First-principles data

When ordered CsO₄I₀.₅Br₀.₅ [I-4m2] is calculated with PBEsol, the calculated bandgap energy is 2.52 eV. We ran r2SCAN on ZrAgInAl [Pmmm] (fixed ZrZnInAl cell) and found that its calculated bandgap energy is 0.00 eV. When akimotoite (magnesium metasilicate) [R-3] (under uniaxial strain of -1.5% in the [1-100] direction) is calculated with rev-vdW-DF2, the calculated bandgap energy is 6.23 eV. In the lab, unstrained MgSiO3 (enstatite, Pbca) shows a band gap of 8.8 eV (300 K, normal-incidence specular reflectance). We ran r2SCAN on Cu₂Ga [P-3m1] and found that its calculated bandgap energy is 0.00 eV.